compound; symmetry; method; result
Ti8Zn3Pt; C2/m; GGA-PBEsol; "density of states within about 0.4 eV of the Fermi level 0.813 states/eV per atom; shear modulus (Hill average) 52.68 GPa; Young's modulus (Hill average) 140.0 GPa; highest zone-centre vibration of the computed cell 299.8 cm⁻¹; energy of mixing from Ti2Pt and Ti2Zn in the I4/mmm structure -2.784 meV/atom; Poisson's ratio (Hill average) 0.328"
MoSbAs; C2/m; GGA-PBEsol; "density of states within about 0.2 eV of the Fermi level 0.420 states/eV per atom; shear modulus (Hill average) 65.09 GPa; Young's modulus (Hill average) 165.3 GPa; Poisson's ratio (Hill average) 0.270; longitudinal speed of sound in a polycrystal 4.929 km/s; transverse speed of sound in a polycrystal 2.768 km/s"